Simulation summary

In experiments on SnSb (Fm-3m), the density is 6.94 g/cm³ (B1) and a = 6.142 Å (cubic B1). Calculations on rock-salt tin antimonide with DFT-PBEsol yield a ρ_calc of 7.091 g/cc, a nearest-neighbor distance averaged over all atoms of 3.042 Å, a unit-cell edge length a of 6.085 Å and a mean bond length between the Sb site and its 6 nearest neighbours of 3.042 Å. Calculations on the Ru-Ir compound RuIr [No. 187] with vdW-DF-cx yield a mean atomic volume of 13.8 Å³ per atom.